Computed values

RPBE-D3//r2SCAN+rVV10 predicts that GeF4 adsorbed on the hydroxylated (0001) surface of α-Al2O3, with 15.3 bridging OH groups per nm² (undissociated, 0.73 molecules/nm²) (remark: not checked against measurements) has an adsorption energy E_ads (negative = exothermic) of -1.09 eV. rev-vdW-DF2 predicts that AlCl3 on clean IrO2(110) (undissociated, 0.83 molecules/nm²) (remark: the same calculation in r2SCAN+rVV10 missed its lab check; partly dissociated, with a bond stretched by over 18%; the thin slab distorts; counts from the monomer, though the vapour can be largely dimers) has an adsorption energy E_ads (negative = exothermic) of -3.77 eV. rev-vdW-DF2 predicts that CF2/Al(111), clean surface (undissociated, 0.91 molecules/nm²) (remark: the same calculation in r2SCAN+rVV10 missed its lab check; at best metastable, as a reacted form is lower in r2SCAN+rVV10) has an adsorption energy E_ads (negative = exothermic) of -1.73 eV. ωB97M-V//r2SCAN+rVV10 predicts that AlCl3 adsorbed on chlorinated monoclinic HfO2(-111), with 2.3 terminal Cl and 6.9 bridging Cl per nm² (coverage 0.76 per nm², intact) (remark: not checked against measurements; counts from the monomer, though the vapour can be largely dimers) has an adsorption energy E_ads (negative = exothermic) of -1.05 eV. optB88-vdW//rev-vdW-DF2 predicts that Ru(acac)2(CO)2 adsorbed on Ru(10-15) (acac: acetylacetonate) (remark: the same calculation in rev-vdW-DF2 missed its lab check; some starts fell apart, so it may be short-lived) has an E_ads (negative if bound) of -3.34 eV and a reaction energy to form it from solid ruthenium and gaseous CH4, H2O and H2 of 10.44 eV. r2SCAN+rVV10 gives EtSH adsorbed on AlN(0001), with NH2 on three in four of the top Al atoms and NH3 on the rest (undissociated, 1.00 molecules/nm²) (remark: not checked against measurements; the slab has an unscreened polarization field) an adsorption energy E_ads (negative = exothermic) of -0.39 eV. RPBE-D3//r2SCAN+rVV10 gives benzotriazole adsorbed on dried amorphous SiO2, with strained, exposed Si and 1.4 free OH per nm² (undissociated, 0.69 molecules/nm²) (remark: the same calculation in r2SCAN+rVV10 missed its lab check; one small patch, and a learned potential made the glass; the surface is metastable, as it has a lower form) an adsorption energy E_ads (negative = exothermic) of -1.50 eV. RPA@PBEsol//r2SCAN+rVV10 predicts that TiCl4 on a GaN(0001) slab with NH2 on three out of four top Ga atoms and NH3 on the others (undissociated, 0.95 molecules/nm²) (remark: not checked against measurements; the slab has an unscreened polarization field) has an adsorption energy E_ads (negative = exothermic) of -0.31 eV. RPBE-D3//r2SCAN+rVV10 predicts that HF/monolayer MoS2, freestanding (undissociated, 0.72 molecules/nm²) (remark: not checked against measurements) has an adsorption energy E_ads (negative = exothermic) of -0.14 eV. r2SCAN+rVV10//rev-vdW-DF2 gives MoF3* on tetragonal MoSi2(110) (Mo/Si termination) (remark: the same calculation in rev-vdW-DF2 missed its lab check) an E_ads (negative if bound) of -4.10 eV and an energy of formation from Mo(s), HF(g) and H2(g) of -2.97 eV. vdW-DF2 gives NF3/Cu(111), clean surface (undissociated, 1.14 molecules/nm²) (remark: the same calculation in r2SCAN+rVV10 missed its lab check; at best metastable, as a reacted form is lower in r2SCAN+rVV10) an adsorption energy E_ads (negative = exothermic) of -0.15 eV. HSE06-D3//r2SCAN+rVV10 gives ZnEt2 adsorbed on bare In0.5Ga0.5As(110) (undissociated, 0.51 molecules/nm²) (remark: the same calculation in r2SCAN+rVV10 missed its lab check; the alloy is an ordered stand-in) an adsorption energy E_ads (negative = exothermic) of -1.32 eV. ωB97M-V//r2SCAN+rVV10 predicts that EtSH adsorbed on Si(100)-(2×1), with one NH2 and one H on each dimer, and every NH2 on the same side of the row (undissociated, 0.85 molecules/nm²) (remark: not checked against measurements) has an adsorption energy E_ads (negative = exothermic) of -0.43 eV. RPBE-D3//r2SCAN+rVV10 predicts that aniline adsorbed on amorphous Si3N4 with 4.3 NH2 and 4.3 NH per nm² (coverage 0.86 per nm², intact) (remark: not checked against measurements; one small patch, and a learned potential made the glass; the surface is metastable, as it has a lower form) has an adsorption energy E_ads (negative = exothermic) of -0.92 eV. r2SCAN+rVV10//rev-vdW-DF2 predicts that SiHI3* on Co/Si-terminated CoSi(100) (remark: the same calculation in rev-vdW-DF2 missed its lab check; an adsorbate has partly split; some starts fell apart, so it may be short-lived; the slab's lower magnetic state isn't used) has an E_ads (negative if bound) of -3.02 eV and a formation energy (gas-phase references: HI, SiH4, H2) of -5.13 eV. RPBE-D3//r2SCAN+rVV10 gives PH3 on amorphous InGaZnO4 with 6.9 OH/nm² (undissociated, 0.86 molecules/nm²) (remark: not checked against measurements; one small patch, and a learned potential made the glass; the surface is metastable, as it has a lower form) an adsorption energy E_ads (negative = exothermic) of -0.38 eV. ωB97M-V//r2SCAN+rVV10 gives Pt(MeCp)Me3 adsorbed on Si0.5Ge0.5(100)-(2×1), with one H on each dimer atom (undissociated, 0.82 molecules/nm²) (remark: not checked against measurements; one random arrangement of the alloy) an adsorption energy E_ads (negative = exothermic) of -0.67 eV. optB88-vdW//rev-vdW-DF2 gives H2_ad on the NiAl(110) facet terminated by both Al and Ni in the presence of 12.8 preadsorbed aluminum atoms per nm² (0.94 nm² surface supercell) (remark: the same calculation in rev-vdW-DF2 missed its lab check on clean surfaces) an E_ads (negative if bound) of -0.06 eV and a weakening of adsorption relative to the clean surface (positive if weaker) of -0.01 eV. vdW-DF2 predicts that O2 adsorbed on bare Pt(111) (coverage 0.94 per nm², intact) (remark: the same calculation in r2SCAN+rVV10 missed its lab check) has an adsorption energy E_ads (negative = exothermic) of -0.79 eV. rev-vdW-DF2//r2SCAN+rVV10 predicts that GaCl3-adsorbed hydroxylated bixbyite In2O3 (111) surface, 3.4 bridging OH groups/nm² (undissociated, 0.56 molecules/nm²) (remark: not checked against measurements; counts from the monomer, though the vapour can be largely dimers) has an adsorption energy E_ads (negative = exothermic) of -2.30 eV. ωB97M-V//r2SCAN+rVV10 predicts that ClF3 adsorbed on fluorinated β-Ga2O3(010) with 2.9 terminal and 8.7 bridging F per nm² (undissociated, 0.73 molecules/nm²) (remark: not checked against measurements; the surface is metastable, as it has a lower form) has an adsorption energy E_ads (negative = exothermic) of -1.29 eV. rev-vdW-DF2 predicts that Hf(OiPr)4 adsorbed on bare W(110) (undissociated, 0.67 molecules/nm²) (remark: the same calculation in r2SCAN+rVV10 missed its lab check; counts from the monomer, though the vapour can be largely dimers) has an adsorption energy E_ads (negative = exothermic) of -3.40 eV. HSE06-D3//r2SCAN+rVV10 predicts that N2H4 on F-terminated wurtzite ZnO(10-10), 11.9 F per nm² (undissociated, 0.75 molecules/nm²) (remark: not checked against measurements; the surface is metastable, as it has a lower form; a bond of the surface opens) has an adsorption energy E_ads (negative = exothermic) of -1.76 eV. RPBE-D3//r2SCAN+rVV10 gives 3-hexyne adsorbed on hydroxylated anatase TiO2(001), with 4.7 terminal OH per nm² (undissociated, 0.78 molecules/nm²) (remark: not checked against measurements; the real surface's reconstruction is left out) an adsorption energy E_ads (negative = exothermic) of -0.78 eV.